DFT results

We ran r2SCAN+rVV10 on a free-standing 2D crystal of Sn2Te2Se (#166) (1L) and found that its energy of cleavage is 0.33 J/m^2.

When a free-standing 2D crystal of Mo5S3Se7 (#8) (1L) is calculated with rVV10, the energy of cleavage is 0.46 J/m^2.

We ran r2SCAN+D3(BJ) on a free-standing 2D crystal of TaGeTe4 (#36) (2 ML) and found that its energy of cleavage is 0.40 J/m^2.

We ran r2SCAN+rVV10 on a sheet of AuAsTe (Pca21) (2 layers) and found that its energy of cleavage is 0.42 J/m^2.